Computed values

Nb3AsP2 (Fdd2); r2SCAN; cell parameter a 4.777 Å; b 14.32 Å; c-axis lattice parameter 11.55 Å; mass density 6.984 g/cm3; mean distance to the closest neighbouring atom 2.552 Å; min. internuclear distance 2.541 Å
Fe-Co compound Fe₄Co₅ (I4/mmm), Mn-for-Fe substitution (MnFe), 1-in-12 replacement; PBEsol; substitution energy E_sub 0.26 eV